Computed values

Compound & System & Functional & Remark & log10 of the uptake selectivity for Ru(0001) over SiOCH (ratio of rates) at 150 °C & log10 of the uptake selectivity for Ru(0001) over SiOCH (ratio of rates) at 250 °C & log10 of the uptake selectivity for Ru(0001) over SiOCH (ratio of rates) at 350 °C \\
\hline
uncovered Ru(0001) compared with a SiOCH surrogate, methylated amorphous SiO2 carrying 2.8 Si-bound CH3 and 1.4 OH per nm² & initial uptake of bis(cyclopentadienyl)ruthenium after the inhibitor bis(dimethylamino)dimethylsilane (100 Pa; a full layer wherever it stays), 10 Pa precursor partial pressure & transition-state theory on optB88-vdW//r2SCAN+rVV10 (no better than guessing on published processes) & r2SCAN+rVV10 missed its lab check on sticking probabilities; first steps on ideal surfaces, not a film's selectivity; one patch of a glass that a learned potential made; the slab may have a lower form; this approach missed its lab check on selectivity; uptake on Ru(0001) may be too high & 14.6 & 10.9 & 8.4 \\